Calculated properties

crystal	space group	system	theory	remark	result
tetragonal LiAgAl2Se4	I-42m	-	DD-RSH-CAM	-	calculated energy gap 3.11 eV
orthorhombic BaO4IBr	Aea2	-	SevenNet-l3i5 (machine-learned potential)	doubtful: the cell is unstable against strain in DFT	Hill-averaged shear modulus GH 8.84 GPa; E_Hill 22.91 GPa; Poisson's ratio (Voigt–Reuss–Hill average) 0.296; longitudinal sound velocity vl (polycrystalline) 2.700 km/s; S-wave velocity of the polycrystalline material 1.454 km/s; θD from the mean sound velocity 169.6 K
monoclinic CdN6	C2	at 5 GPa	rev-vdW-DF2	-	average volume per atom 11.9 Å³/atom
trigonal Sb5AlN3P3	P3m1	-	PET-OMat-S (machine-learned potential)	-	average volume per atom 25.4 Å³/atom
trigonal HfNbZnC	P-3m1	-	DFT-PBEsol	-	C33 219.1 GPa; C44 72.01 GPa; Poisson's ratio (Voigt–Reuss–Hill average) 0.267; longitudinal sound velocity vl (polycrystalline) 5.189 km/s; S-wave velocity of the polycrystalline material 2.925 km/s; θD from the mean sound velocity 392.0 K
tetragonal Cs2ZnCl4	I4/mmm	-	PET-OMat-S (machine-learned potential)	-	bulk modulus K 14 GPa
hexagonal Ag5In	P-62m	-	PET-OMAD-S (machine-learned potential)	-	lowest zone-centre optic mode frequency (negative when imaginary) 73.12 cm⁻¹
YAl2B2N5	Imm2	-	SCAN	-	calculated minimum direct band gap 1.571 eV
tetragonal Rb2Li2OBr2	I4/mmm	-	BLYP+D3	-	C11 22.74 GPa; C12 28.87 GPa; C13 1.36 GPa; C33 26.73 GPa; C44 2.81 GPa
FeRu3Al4	P4/mmm	-	DFT-HSE06	-	lowest zone-centre optic mode frequency (negative when imaginary) 78.54 cm⁻¹
monoclinic SrCa2PbTe3Se	Pm	-	DFT-PBEsol	-	average high-frequency dielectric constant 8.140; isotropically averaged refractive index n(λ → ∞) 2.853
Ta4Pd5Pt	Cmmm	-	DFT-r2SCAN	-	lowest zone-centre optic mode frequency (negative when imaginary) 78.18 cm⁻¹